RPBE on r²SCAN geometries run on Si(100)-(2×1), with one F on each dimer atom, one impact of a neutral 15 eV Ar atom, incident along the normal, aimed at a point 0.1 Å from the highest atom, which is F, on a line that passes 0.11 Å from F 1.5 Å above the top and 0.60 Å from Si at the top, slab at 0 K (remark: not checked against measurements; one trajectory, not a mean) finished: energy of the relaxed post-impact slab and all outgoing species at rest, relative to the initial slab plus the isolated projectile = 3.76 eV